Calculated properties

CuCoNiF6 (P42nm)
functional: PBE+U
maximum local spin moment: 2.780 μ_B

TlNiO3 (Pnma, #62)
functional: r²SCAN
maximum local spin moment: 1.030 μ_B

CaFeB3O7 (Cmme)
functional: PBE+U
maximum local spin moment: 4.300 μ_B

NiPtF6 (R-3, #148), +0.75% biaxial strain in the (0001) plane
functional: LDA+U
maximum local spin moment: 1.712 μ_B